Simulation summary

* Bi<sub>2</sub>Se<sub>3</sub>Sn<sub>2</sub>Te<sub>3</sub> (Pm), (1,1) superlattice: rev-vdW-DF2 cell volume per atom 30.4 Å3/atom